Computed values

With rev-vdW-DF2//r2SCAN+rVV10, we obtain for the ligand transfer F* + SiCl4 → Cl* + SiFCl3, which hands Cl to a top Ga atom (originally bonded to 5 F) on GaF3(01-12), fivefold site (2.01 nm² cell) (remark: not checked against measurements) an adsorption energy of the unreacted molecule (negative = exothermic) of -0.54 eV, a ΔEr from isolated reactants to desorbed products of -0.55 eV, a ΔE_rxn (separated reactants → adsorbed products, before desorption) of -0.79 eV and a desorption energy of the volatile product of 0.24 eV.
With ωB97M-V//ωB97X-D3(BJ), we obtain for the gas-phase dissociation TeOBr⁻ → TeBr + O⁻ (remark: not checked against measurements; a ground state's spin is unsure) a ΔE_diss(0 K) of 4.20 eV.
With hybrid DFT (HSE06), we obtain for N_O in a-InGaZnO4 (cooling rate 3 K/ps) (at an O site originally bonded to Ga at 1.88 Å, Zn at 2.02 Å, Zn at 2.10 Å, In at 2.29 Å) (remark: a learned potential made the glass; not checked against measurements, and a related check on crystals missed; one site in one model) an O vacancy filling energy relative to ½N2 (q = 0 empty, q = -1 filled, EF at the CBM, negative if exothermic) of -0.13 eV and an O vacancy filling energy relative to ½N2 (q = +2 empty, q = -1 filled, EF at the CBM, negative if exothermic) of 0.25 eV.
Calculations on a (0001)-cut slab of B4 (wurtzite, P63mc) AlN with 10 cationic layers and vacuum on both sides (2×2 cell, with 3 × (OH⁻ added on the positive face and H⁺ added on the negative face) per 33 Å² cell) with r2SCAN+rVV10 (remark: not checked against measurements) yield an effective coordination number (ECN) in cation layer 7, counting from the positively polarised face of 4.0, an effective coordination number (ECN) in cation layer 8, counting from the positively polarised face of 4.0, an effective coordination number (ECN) in cation layer 9, counting from the positively polarised face of 4.0 and an effective coordination number (ECN) in cation layer 10, counting from the positively polarised face of 3.9.
With transition-state theory on r2SCAN+rVV10, we obtain for the reaction PH3(g) → PH2* + H* (dissociative adsorption) at two neighbouring atoms of a step's edge (bare Si and bare Si) on 4H-SiC(000-1) with single-bilayer steps and hydrogen passivation everywhere but the reaction site (2.62 nm² cell) (remark: this method missed its lab check on barriers; a barrierless path may exist; a spin crossing wasn't calculated; a structure isn't fully relaxed; its electronic state is in doubt) a lg(r/s⁻¹) per free surface site, gas → TS, 1 Torr, 1100 °C of 3.5, a lg(r/s⁻¹) per free surface site, gas → TS, 1 Torr, 1350 °C of 3.4 and a lg(r/s⁻¹) per free surface site, gas → TS, 1 Torr, 1600 °C of 3.4.
Calculations on interstitial molybdenum (Mo_i) in yttrium aluminum garnet (Al5Y3O12) with DD-RSH-CAM (remark: a lower state may be missing; less sure for a partly filled d or f shell; an unsure finite-size correction; the carriers may be the host's own; a charge may not be stable; the host's gap may be too wide; this method missed its lab check) yield a transition level (+5/+6) above Ev of 1.20 eV and a transition level (+5/+6) below Ec of 6.89 eV.
Calculations on the third transition state in the aqueous cleavage of the Si-H bond of Si(GeH3)2(OH)-H (a cluster model of SiGe) by F⁻ (3 further explicit waters, etchant at 1 mol/L, associative path; at this point: 2 H transfers) with ωB97M-V/SMD//B3LYP-D4 yield a charge of the central Si in Knizia's intrinsic atomic orbital scheme of 1.17 e and a q_IAO(leaving H) of -0.53 e.
Calculations on indium replacing tantalum (InTa) in ferroelectric TaLiO3 with DD-RSH-CAM yield a highest thermodynamically stable charge state of 4 e and a minimum stable charge state of -2 e.
Calculations on the reaction Mo((CH3)3CN)2Cl2* + O* → Mo(CH3C(CH2)(CH3)N)((CH3)3CN)Cl2* + OH* on Mo(110) with rev-vdW-DF2 (remark: this method puts whole depositions too far uphill) yield a reaction energy relative to isolated adsorbed species, without coadsorbate interactions of 0.36 eV.
With hybrid DFT (HSE06), we obtain for wurtzite GaN with Er on 50% of the cation sites (stress-free, one quasi-random Ga24Er24N48 cell, single domain) (remark: the same calculation in r2SCAN+rVV10 missed its lab check; uncertain, as one strain is very soft) a d33 of 33.0 pm/V, a d31 of -13.5 pm/V and a d15 of -2.8 pm/V.
With DFT (r2SCAN), we obtain for the asymmetric 44.4° grain boundary (1 -11 5)/(-1 -1 1) (Σ21) in fcc Ir (remark: not checked against measurements) a grain boundary formation energy of 1.76 J m-2.
Calculations on copper replacing magnesium (CuMg) in rock-salt MgO (in its lowest form at each charge) with DD-r2SCAN (remark: not checked against measurements) yield a relaxation volume ΔV_rel of the +1 charge state, Fermi energy at the valence band edge of -1.8 Å^3 and a relaxation volume ΔV_rel of the +1 charge state, Fermi energy at the conduction band edge of 8.6 Å^3.
With r2SCAN+rVV10, we obtain for a gain peak (mostly the scissor of NH2 bonded to Si) in the infrared difference spectrum (after less before, reacting groups only, field normal to the surface, 20 cm-1 line width) of the step Mo(CO)6 → Mo(CO)5* + CO on β-Si3N4(0001) with 6.0 NH2/nm² and 6.0 NH/nm² (1.5 nm² cell) (remark: such values missed their lab check in r2SCAN+rVV10; the product may have lower forms) a harmonic vibrational wavenumber ν̃ of 1569 1/cm.
With DFT (r2SCAN), we obtain for Zn at the (20-21)[1-210] symmetric tilt grain boundary of hcp Ru (one solute atom per 0.72 nm²) (remark: not checked against measurements; the host has moments that may be an artifact) a free-surface segregation energy, ΔE_seg^FS, relative to substitutional solute in bulk Ru, for the lowest-energy site on either fracture surface (negative = segregation favored) of -1.58 eV.
Calculations on interstitial zinc (Zn_i) in bixbyite In2O3 (space group No. 206) (charge +2) with DFT (r2SCAN) yield a Zn–In distance (2nd to 4th nearest In atoms) of 2.66 Å and a Zn–In stretching force constant for the 2nd to 4th nearest In atoms of 5.5 eV/Å².
Calculations on Hf on Al's site in alpha-Al2O3 (space group R-3c) (in its lowest form at each charge) with hybrid DFT (HSE06) (remark: not checked against measurements) yield a change in charged-state formation energy at EF = VBM, q = +1, hydrostatic ΔV/V = -1.5% of 251 meV, a change in charged-state formation energy at EF = VBM, q = +1, hydrostatic ΔV/V = +1.5% of -243 meV, a ΔE_form (-2% biaxial strain, (001) plane, q = +1, EF at VBM) of 652 meV, a ΔE_form (+2% biaxial strain, (001) plane, q = +1, EF at VBM) of -394 meV, a strain-induced shift in formation energy for charge state q = +1 with EF at the valence band maximum, uniaxial stress along [100], ε = -1% of 111 meV and a strain-induced shift in formation energy for charge state q = +1 with EF at the valence band maximum, uniaxial stress along [100], ε = +1% of -72 meV.